Calculated properties

crystal & space group & system & method & remark & phonon thermal conductivity at 200 K [W/m-K] & phonon thermal conductivity at 400 K [W/m-K] & phonon thermal conductivity at 600 K [W/m-K] \\
\hline
carbon (C) & Fd-3m, No. 227 & Cu interstitial (Cu$_\text{i}$), 1 × 10²⁰ cm⁻³ neutral defects, each with 1 unpaired spin & PBEsol (partly with r2SCAN force constants) + T-matrix and Boltzmann transport & the same calculation in r2SCAN missed its lab check; leaves out scattering by the defect's spin or reorientation; rough, as its electronic state depends on the k-points; the force constants are rough & 454 & 308 & 299 \\
sapphire (alumina) & - & Se substituting for O (Se$_\text{O}$), charge state +4, off-site Se (interstitial–vacancy-like), free-carrier scattering neglected, defect concentration 1×10²⁰ cm⁻³, directionally averaged & PBEsol (partly with r2SCAN force constants) + T-matrix and Boltzmann transport & the same calculation in r2SCAN missed its lab check on dopants that give free carriers; the defect's scattering is probably a little low & 32.5 & 16.8 & 12.2 \\
zinc telluride (ZnTe) & F-43m, No. 216 & P substituting for Te (P$_\text{Te}$), 1E20 defects/cc, defect charge -1, free-carrier scattering off & r2SCAN + T-matrix and Boltzmann transport & this method missed its lab check on dopants that give free carriers; the defect's scattering is probably a little low & 20.9 & 10.7 & 6.82 \\
wurtzite indium nitride & - & B substituting for In (B$_\text{In}$), charge +1, 1 unpaired electron, off-site B, no free-carrier scattering, 1×10²⁰ cm⁻³, direction-averaged & PBEsol (partly with r2SCAN force constants) + T-matrix and Boltzmann transport & the same calculation in r2SCAN missed its lab check on dopants that give free carriers; the defect's scattering is probably a little low; leaves out scattering by the defect's spin or reorientation; from a small supercell, whose images affect the defect strongly; the host's gap nearly or wholly closes in this functional; sensitive to a small gap between the defect's levels & 55.4 & 33.1 & 24.3 \\
zinc-blende gallium antimonide & - & S substituting for Sb (S$_\text{Sb}$), 1E20 defects/cc, defect charge +1, free-carrier scattering off & PBEsol (partly with r2SCAN force constants) + T-matrix and Boltzmann transport & the same calculation in r2SCAN missed its lab check on dopants that give free carriers; the defect's scattering is probably a little low; the host's gap nearly or wholly closes in this functional & 31.3 & 16.0 & 10.2 \\
zinc-blende AlP & F-43m & interstitial Ni, neutral, 1e20 defects/cm³ & PBEsol (partly with r2SCAN force constants) + T-matrix and Boltzmann transport & the same calculation in r2SCAN missed its lab check & 62.8 & 34.2 & 23.5 \\